Simulation summary

SrPdTe [P-6m2], neutral Te vacancy (site 2 of 2), 36-atom cell / r2SCAN+SOC / electronic DOS in a window of about ±0.4 eV centered on the Fermi energy 0.112 states/eV per atom
Pd$_9$NbTi$_2$ [P4/mmm, tetragonal], neutral missing Pd atom (site 4 of 4), 48 atoms per supercell / r2SCAN / electronic DOS in a window of about ±0.4 eV centered on the Fermi energy 1.006 states/eV per atom
CuRu$_3$Ta$_2$Ti$_2$ [R3m, rhombohedral], Cu-site Pt, site fraction 1/4 / HSEsol / electronic DOS in a window of about ±0.4 eV centered on the Fermi energy 0.420 states/eV per atom
Sn$_4$NbTi [I4/mcm, tetragonal], neutral Nb-on-Sn antisite defect, 24 atoms per supercell / v2-sregTM / electronic DOS in a window of about ±0.4 eV centered on the Fermi energy 0.643 states/eV per atom
Al$_4$Cu$_3$Pt$_2$ [P2/m, monoclinic], Cu-site Pd (next to 5 Al, 2 Cu and 3 Pt), site fraction 1/12 / HISS / electronic DOS in a window of about ±0.4 eV centered on the Fermi energy 0.274 states/eV per atom
CoRuSrAs$_2$ [I$\bar{4}$m2, tetragonal] / HSE06 / electronic DOS in a window of about ±0.4 eV centered on the Fermi energy 0.283 states/eV per atom
ordered NbSe$_{1.5}$Te$_{0.5}$ [P$\bar{6}$m2, hexagonal], Te-site Cl, site fraction 1/6 / EV93 / electronic DOS in a window of about ±0.4 eV centered on the Fermi energy 0.742 states/eV per atom
Ti6Ir7Al16 [Fm-3m] / OFR2 / electronic DOS in a window of about ±0.4 eV centered on the Fermi energy 0.547 states/eV per atom
InPt$_9$Ta$_2$ [P4/mmm, tetragonal] / optB88-vdW / electronic DOS in a window of about ±0.4 eV centered on the Fermi energy 0.652 states/eV per atom
AlNiS$_2$ [I$\bar{4}$2d, tetragonal], Ni-site Pt, dopant: Pt, 25% / HSE06 / electronic DOS in a window of about ±0.4 eV centered on the Fermi energy 0.038 states/eV per atom / spin polarisation in the vicinity of the Fermi level -46.78 % / net μ$_{spin}$ per cell 4 μ_B / largest atomic spin magnetic moment 1.486 μ_B
Pt2Se3Te [Pm], neutral Se vacancy (site 3 of 3), 24-atom cell / r2SCAN / electronic DOS in a window of about ±0.4 eV centered on the Fermi energy 0.324 states/eV per atom
V$_3$Ti$_3$Zr$_2$N$_4$ [Pm, monoclinic], N-site C (next to 2 Ti and 4 V), site fraction 1/8 / LDA / electronic DOS in a window of about ±0.4 eV centered on the Fermi energy 0.652 states/eV per atom
TiWNb2Si4 [Pmm2], Ta_W, on 1 of 4 sublattice sites / HSE12s / electronic DOS in a window of about ±0.4 eV centered on the Fermi energy 0.357 states/eV per atom
ZrNi2Ge3 [I4/mmm], Sn substituting for Ge (7-fold site), 1 in 12 / LDA / electronic DOS in a window of about ±0.4 eV centered on the Fermi energy 0.412 states/eV per atom
Cu$_{10}$ZrSr [Pmmm, orthorhombic], Cu-site Pd (site 2 of 5), site fraction 1/20 / HSE06 / electronic DOS in a window of about ±0.4 eV centered on the Fermi energy 0.406 states/eV per atom
PtMoHf$_2$ [Fm$\bar{3}$m, cubic], Hf-site Zr, dopant: Zr, 25% / LDA / electronic DOS in a window of about ±0.4 eV centered on the Fermi energy 0.469 states/eV per atom